First-principles data

Compound, Symmetry, System, Functional, Remark, Result
Pt-Ni-Pd compound Pt8NiPd, #83, +0.8% (001) biaxial strain, HSEsol, -, density of states within about 0.2 eV of the Fermi level 0.528 states/eV per atom; spin polarisation near the Fermi level -29.57 %; largest spin moment on one atom 1.435 μB
barium copper arsenide BaCu4As2, #166, -, HSE, -, density of states within about 0.2 eV of the Fermi level 0.111 states/eV per atom
Zr-Ni-Sn compound Zr2Ni2Sn, #65, "+1.5% (010) biaxial strain, out-of-plane dimension fixed", r²SCAN, -, "density of states within about 0.2 eV of the Fermi level 0.610 states/eV per atom; energy relative to the unstrained cell 6.862 meV/atom; mean in-plane stress, positive in tension 4.018 GPa"
TiCd2, P4/nmm, -, r²SCAN+rVV10, doubtful, density of states within about 0.2 eV of the Fermi level 0.589 states/eV per atom
lanthanum titanium niobium germanide La2TiNbGe2, #115, -, AM05, -, density of states within about 0.2 eV of the Fermi level 1.050 states/eV per atom
ordered La2In2Se0.5S0.5, #12, -, r²SCAN+rVV10, -, density of states within about 0.2 eV of the Fermi level 0.276 states/eV per atom
La-Zn-In compound LaZn4In, #65, same cell size and shape as LaCu4In, HSE03, -, density of states within about 0.2 eV of the Fermi level 0.231 states/eV per atom
Y-Au-Al compound YAu2Al, #225, same cell size and shape as ZrAu2Al, AM05, -, density of states within about 0.2 eV of the Fermi level 0.392 states/eV per atom; mean Fermi velocity 7.945 10⁵ m/s
fluorite-type lanthanum dihydride, #225, +1% (110) biaxial strain, HSE, -, "density of states within about 0.2 eV of the Fermi level 0.249 states/eV per atom; mean Fermi velocity 6.486 10⁵ m/s; energy relative to the unstrained cell 1.314 meV/atom; mean in-plane stress, positive in tension 1.395 GPa"
As1 Bi2 Y3, #164, same cell size and shape as Y3PBi2, r²SCAN+SOC, -, density of states within about 0.2 eV of the Fermi level 0.170 states/eV per atom
D019 Ti3In, #194, -, DFT-LDA, -, density of states within about 0.2 eV of the Fermi level 0.987 states/eV per atom
La-Mo compound LaMo5, #123, -, HSE, -, density of states within about 0.2 eV of the Fermi level 0.747 states/eV per atom